Computed values

PBEsol on HSE06 geometries run on c-In2O3, N-Zn pair (NO–ZnIn), charge -1, spin 1/2, on the In site with 6 O at a mean 2.19 Å, about C1 symmetry, nucleus: In with 1 N at 2.11 Å and 5 O at 2.20 to 2.23 Å, 2.11 Å from the atom with the most spin finished: quadrupole coupling eQVzz/h of ¹¹⁵In = -204 MHz, net spin on the atom (in its Voronoi cell) = -0.006 electrons